Calculated properties

Na₄Ni₂O₅ (C2) was studied in DFT-r2SCAN, where its maximum atomic magnetic moment μ_max equals 1.74 μ_B, its saturation magnetic polarisation J_s equals 0.00 T and its lowest energy among non-FM spin configurations, referenced to FM equals -78 meV per magnetic atom.
Nb₃Cl₈ (triniobium octachloride) (P3m1) was studied in r2SCAN+rVV10, where its maximum atomic magnetic moment μ_max equals 0.17 μ_B, its saturation magnetic polarisation J_s equals 0.00 T and its lowest energy among non-FM spin configurations, referenced to FM equals -2 meV per magnetic atom.